DFT-PBE gives ordered Ge0.25Si0.75C in Cm (+1% (001) biaxial strain) a mean atomic volume of 12 A^3/atom.

DFT-PBE predicts that a free-standing 2D crystal of ordered Mg0.5Zn0.5Cl2 has an IP of 8.1 eV.

DFT-PBEsol predicts that AlCu in P2_1/m (-2% (010) biaxial strain) has a D(E) averaged from about 0.2 eV below to about 0.2 eV above EF of 0.203 states/eV per atom and a mean biaxial stress (tension positive) of -4.702 GPa.

PET-OMAD-S (machine-learned potential) predicts that MoSi3C4 in P3m1 has a formation energy from the elements of 0.0 eV per atom.